First-principles data

* ordered In$_{0.25}$Al$_{0.75}$As (P-43m), Ti$_{In}$, atomically ordered alloy: HSE06 (remark: this method missed its lab check on levels) zero phonon line (hole capture at charge -1) 1.57 eV, relaxation energy (hole capture at charge -1) 0.14 eV, mean phonon energy (hole capture at charge -1) 36 meV, lower bound on the Huang Rhys factor (hole capture at charge -1) 3.8, classical barrier to nonradiative capture (hole capture at charge -1) 3.75 eV, emission peak if radiative (hole capture at charge -1) 1.43 eV
* alpha-AlF3, bismuth substituting for aluminum: HSE06 zero phonon line (electron capture at charge +1) 8.09 eV, relaxation energy (electron capture at charge +1) 1.63 eV, mean phonon energy (electron capture at charge +1) 83 meV, lower bound on the Huang Rhys factor (electron capture at charge +1) 19.6, classical barrier to nonradiative capture (electron capture at charge +1) 6.37 eV, emission peak if radiative (electron capture at charge +1) 6.45 eV
* zircon (ZrSiO$_4$), Ag$_{Si}$: DD-RSH-CAM zero phonon line (electron capture at charge -1) 4.66 eV, relaxation energy (electron capture at charge -1) 1.02 eV, mean phonon energy (electron capture at charge -1) 88 meV, lower bound on the Huang Rhys factor (electron capture at charge -1) 11.6, classical barrier to nonradiative capture (electron capture at charge -1) 3.26 eV, emission peak if radiative (electron capture at charge -1) 3.64 eV
* Dy$_2$O$_3$ (Ia-3), Sr$_{Dy}$, site 8a, first coordination shell 6 × O, average site–O distance 2.28 Å: r²SCAN with HSE06 band edges + a polaron self-interaction correction (remark: a charge may not be stable; this method missed its lab check on levels) zero phonon line (electron capture at charge 0) 4.47 eV, relaxation energy (electron capture at charge 0) 1.00 eV, mean phonon energy (electron capture at charge 0) 46 meV, lower bound on the Huang Rhys factor (electron capture at charge 0) 21.8, classical barrier to nonradiative capture (electron capture at charge 0) 3.03 eV, emission width at 300 K (electron capture at charge 0) 0.60 eV
* Zn4SeS3 (P-43m), Nb on Zn's site, an ordered alloy: r²SCAN with HSE06 band edges zero phonon line (electron capture at charge +2) 2.28 eV, relaxation energy (electron capture at charge +2) 0.30 eV, mean phonon energy (electron capture at charge +2) 31 meV, lower bound on the Huang Rhys factor (electron capture at charge +2) 9.5, classical barrier to nonradiative capture (electron capture at charge +2) 3.26 eV, emission width at 300 K (electron capture at charge +2) 0.31 eV
* Al$_7$BN$_8$ (Cm), Co$_{i}$, atomically ordered alloy: HSE06 (remark: a lower state may be missing; this method missed its lab check on levels) zero phonon line (hole capture at charge 0) 2.68 eV, relaxation energy (hole capture at charge 0) 0.83 eV, mean phonon energy (hole capture at charge 0) 100 meV, lower bound on the Huang Rhys factor (hole capture at charge 0) 8.3, classical barrier to nonradiative capture (hole capture at charge 0) 1.03 eV, emission peak if radiative (hole capture at charge 0) 1.85 eV
* rhombohedral MoS$_2$, Br$_{S}$, site 3a, first coordination shell 3 × Mo, average site–Mo distance 2.40 Å: r²SCAN+rVV10 with HSE06 band edges (remark: this method missed its lab check on levels) zero phonon line (hole capture at charge 0) 0.97 eV, relaxation energy (hole capture at charge 0) 0.08 eV, emission width at 300 K (hole capture at charge 0) 0.15 eV
* Ge4SeS3 (P-1), interstitial Ni, an ordered alloy: r²SCAN+rVV10 with HSE06 band edges (remark: a lower state may be missing) zero phonon line (hole capture at charge -2) 1.04 eV, relaxation energy (hole capture at charge -2) 0.27 eV, emission width at 300 K (hole capture at charge -2) 0.29 eV